Simulation summary

Crystal  Symmetry  Case  Functional  Remark  Result
BaMnSO  P21/m  +2% biaxial strain in the (010) plane  LDA+U  -  net moment 0.00 μB per atom
Bi12SnO20  I23  -1.2% uniaxial strain along [111]  DFT (r2SCAN)  -  lowest optical phonon at the zone centre (negative if imaginary) 46.31 cm⁻¹
Ca2MnAg3Ge4  C222  -  DFT (r2SCAN)  -  volume 20.0 Å³ per atom
CaAlPO  P63mc  -  AM05  doubtful: it includes the strain energy of another functional's geometry  energy of formation -1.87 eV per atom
BaRh3Ga2  P6/mmm  -  DFT (r2SCAN)  -  volume 18.3 Å³ per atom
NbAsS  Immm  -  BEEF-vdW  -  density of states within about 0.2 eV of the Fermi level 0.798 states/eV per atom
SbSeCl  C2/m  -  r2SCAN+rVV10  -  calculated smallest direct gap 1.662 eV
Cu3Al  P63/mmc  -  PET-OMat-S (machine-learned potential)  -  volume 12.4 Å³ per atom